r2SCAN predicts that Na2RbPO4 in Pmn2_1, #31 has a rigidity modulus of 20 GPa and a modulus of elasticity of 52.9 GPa.
r2SCAN gives TlHgEr in P6_3mc, #186 a rigidity modulus of 34 GPa and a modulus of elasticity of 87 GPa.
r2SCAN gives breithauptite (nickel monoantimonide) a rigidity modulus of 59 GPa and a modulus of elasticity of 153 GPa.
r2SCAN+rVV10 gives orthorhombic zinc tin nitride in Pna2_1, #33 a rigidity modulus of 69 GPa and a modulus of elasticity of 181 GPa.
r2SCAN+rVV10 predicts that ordered InAs0.25P0.75 in P-43m, #215 has a rigidity modulus of 32 GPa and a modulus of elasticity of 84 GPa.
r2SCAN gives Pd2Rh2SrBa4Ge4H5F in Imm2, #44 a rigidity modulus of 25 GPa and a modulus of elasticity of 65 GPa.
r2SCAN+U gives LaCeCuO4 in P3m1 a rigidity modulus of 31 GPa and a modulus of elasticity of 87 GPa.
r2SCAN+rVV10 predicts that SnAl2MgSb4 in I-4, #82 has a rigidity modulus of 24 GPa and a modulus of elasticity of 62 GPa.
r2SCAN predicts that Ag3Zn2In in P-3m1 has a rigidity modulus of 21 GPa and a modulus of elasticity of 60 GPa.
r2SCAN gives Cu3GaAl2O6 in P-3m1 a rigidity modulus of 80 GPa and a modulus of elasticity of 209 GPa.
r2SCAN+rVV10 predicts that BiSbAs2 in R3m, #160 has a rigidity modulus of 28 GPa and a modulus of elasticity of 70 GPa.
r2SCAN gives LiY6Al3S14 in P3 a rigidity modulus of 39 GPa and a modulus of elasticity of 97 GPa.